DFT results

Crystal & Space group & System & Theory & Strain component in the direction normal to (0001) [%] \\
\hline
Na2LiF3 & P-3m1, no. 164 & (0001) plane strained biaxially by +1% & DFT (PBE) & -0.584 \\